Computed values

compound  symmetry  method  resistivity times mean free path along worst axis [×10⁻¹⁶ Ω m²]
Zn$_5$Ga$_2$ intermetallic  I4/mmm  r2SCAN  8.65
YCoZn intermetallic  Pnma  r2SCAN  32.3